AlVO3 in R-3, start: HSE06 by spin-polarised G₀W₀@HSE06 (with r2SCAN+U's spin-orbit coupling added) -> band gap by G0W0 from HSE06 with spin-orbit coupling 3.43 eV, splitting of the conduction edge between the spins by G0W0 from HSE06 with spin-orbit coupling 0.00 eV, margin from the conduction edge up to the lowest empty d level by G0W0 from HSE06 with spin-orbit coupling 0.00 eV
Mg4VO5 in R-3m, start: HSE06 by spin-polarised G₀W₀@HSE06 (with PBEsol+U's spin-orbit coupling added) -> band gap by G0W0 from HSE06 with spin-orbit coupling 4.03 eV, splitting of the conduction edge between the spins by G0W0 from HSE06 with spin-orbit coupling 0.00 eV, margin from the conduction edge up to the lowest empty d level by G0W0 from HSE06 with spin-orbit coupling 1.15 eV